First-principles data

Q: What does DFT-r2SCAN give for the (100) surface of Sc5SeS5 (C2/m) (5.5 Å film)?
A: The density of states within about 0.2 eV of the Fermi energy is 0.379 states/eV per atom.

Task: estimate the DFT-HSE06 result for a thin film exposing the (110) face of Hf2MnRh (t ≈ 9 Å, outermost Mn atoms replaced with Ir).
Answer: density of states within about 0.2 eV of the Fermi energy 0.334 states/eV per atom

Q: What does rVV10 give for a 2D sheet of BiTeSe4 (P2/m, monoclinic) (1L)?
A: The density of states within about 0.2 eV of the Fermi energy is 0.633 states/eV per atom.

Q: What does DFT-r2SCAN give for the (11-20) face of Sn2AsTe (R-3m, rhombohedral) (thickness t = 6.3 Å)?
A: The density of states within about 0.2 eV of the Fermi energy is 0.366 states/eV per atom.

Task: estimate the DFT-HSE06 result for Ca2RuSi2 (C2/m, monoclinic).
Answer: density of states within about 0.2 eV of the Fermi energy 0.380 states/eV per atom

Q: What does DFT-r2SCAN give for the (110) surface of Heusler MnRu2Ga (Fm-3m) (4.2 Å film) (remark: not the ground state; doubtful)?
A: The density of states within about 0.2 eV of the Fermi energy is 0.641 states/eV per atom, the spin polarisation of the electronic states near the Fermi level is 27.98 % and the maximum spin magnetic moment on a single atom is 4.059 μB.

Q: What does DFT (LDA) give for the (100) face of Ba2IrO4 (I4/mmm, tetragonal) (thickness t = 6.0 Å)?
A: The density of states within about 0.2 eV of the Fermi energy is 0.815 states/eV per atom.

Q: What does DFT-PBEsol give for a thin film exposing the (100) face of ScHf2Zn9 (film thickness ~8 Å, plane indexed on the ordered lattice, Ga replacing the outermost Zn atoms)?
A: The density of states within about 0.2 eV of the Fermi energy is 0.806 states/eV per atom.

Task: estimate the DFT-r2SCAN result for the (110) face of Hf3GaN (Cmcm, orthorhombic) (thickness t = 9.5 Å).
Answer: density of states within about 0.2 eV of the Fermi energy 0.680 states/eV per atom

Q: What does DFT-PBEsol give for CuIn4 (P4/nbm, tetragonal)?
A: The density of states within about 0.2 eV of the Fermi energy is 0.410 states/eV per atom.

Q: What does DFT-r2SCAN give for the (11-20) surface of Y4InSnC2 (P-6m2) (5.4 Å film)?
A: The density of states within about 0.2 eV of the Fermi energy is 0.304 states/eV per atom.

Task: estimate the DFT-r2SCAN result for Fe2Co2PtNi (P-3m1, trigonal).
Answer: density of states within about 0.2 eV of the Fermi energy 0.512 states/eV per atom, spin polarisation of the electronic states near the Fermi level -49.54 % and maximum spin magnetic moment on a single atom 3.135 μB

Task: estimate the HISS result for the (100) surface of La3Cu (Pnma) (10.5 Å film).
Answer: density of states within about 0.2 eV of the Fermi energy 0.968 states/eV per atom

Task: estimate the DFT-r2SCAN result for the (001) face of CaRu4Sn6 (I-42m, tetragonal) (thickness t = 9.8 Å).
Answer: density of states within about 0.2 eV of the Fermi energy 0.712 states/eV per atom

Task: estimate the DFT-PBEsol result for the (10-10) surface of La2Cu3Al (P63/mmc) (14.4 Å film).
Answer: density of states within about 0.2 eV of the Fermi energy 0.593 states/eV per atom

Task: estimate the vdW-DF2 result for the (110) face of IrPt8 (I4/mmm, tetragonal) (thickness t = 11.7 Å).
Answer: density of states within about 0.2 eV of the Fermi energy 1.834 states/eV per atom

Q: What does DFT-r2SCAN give for the (11-20) face of TiMoAlC (P6_3mc, hexagonal) (thickness t = 7.5 Å)?
A: The density of states within about 0.2 eV of the Fermi energy is 0.536 states/eV per atom.

Q: What does PBEsol+D3(BJ) give for AgIn3 (P-6m2, hexagonal)?
A: The density of states within about 0.2 eV of the Fermi energy is 0.439 states/eV per atom and the mean Fermi velocity ⟨vF⟩ is 10.21 10⁵ m/s.

Q: What does DFT-r2SCAN give for the (110) surface of Ti6Ni2N (C2/m) (11.4 Å film)?
A: The density of states within about 0.2 eV of the Fermi energy is 0.851 states/eV per atom.

Q: What does DFT-HSE06 give for ZrNiSi2 (Cmcm, orthorhombic)?
A: The density of states within about 0.2 eV of the Fermi energy is 0.166 states/eV per atom.

Q: What does DFT-HSE06 give for the (110) face of Pt4Ni (I4/m, tetragonal) (thickness t = 12.9 Å)?
A: The density of states within about 0.2 eV of the Fermi energy is 0.403 states/eV per atom, the spin polarisation of the electronic states near the Fermi level is -26.90 % and the maximum spin magnetic moment on a single atom is 1.508 μB.

Q: What does DFT-r2SCAN give for the (110) face of Pd2B (Pnnm, orthorhombic) (thickness t = 13.8 Å)?
A: The density of states within about 0.2 eV of the Fermi energy is 0.281 states/eV per atom.

Task: estimate the DFT-r2SCAN result for the (110) face of ScZr4Ru5 (P4/mmm, tetragonal) (thickness t = 4.6 Å) (remark: doubtful).
Answer: density of states within about 0.2 eV of the Fermi energy 0.750 states/eV per atom

Task: estimate the DFT-PBEsol result for a (10-10) film of TaW6 (about 10 Å thick ({541} on the underlying cubic axes), with Mo for the outermost W).
Answer: density of states within about 0.2 eV of the Fermi energy 0.688 states/eV per atom